DFT results

formula	symmetry	system	theory	calculated energy band gap [eV]	experiment
trigonal Y3GaN4	P3m1	P = 16 GPa	HSE06@PBE	2.00	-
RuMnCoSi	F-43m	-	LDA (VWN)	0.00	-
rhombohedral BiTlSe2	R-3m	-	r2SCAN meta-GGA	0.46	-
alpha-quartz SiO2	P3221	-	r2SCAN meta-GGA	6.61	band gap = 9.0 eV (quartz, approximate)